Computed values

Ta₂Ag₂MgBaO₈ (space group P-3) / N12 / bulk modulus K 84 GPa
Ni₃Ba₂Sb₂O₂ (space group I4/mmm) / PBEsol / DOS near EF (about ±0.2 eV) 0.653 states/eV per atom / spin polarisation of the electronic states near the Fermi level -16.51 %
Re₃TaS₅Te₃ (space group P3m1) / r²SCAN+D3(BJ) / ΔHf -0.39 eV/atom
PtHf₂Se₆ (space group R-3) / r²SCAN+D3(BJ) / elastic constant C33 33.71 GPa / elastic constant C44 9.41 GPa / Hill-averaged Poisson ratio 0.271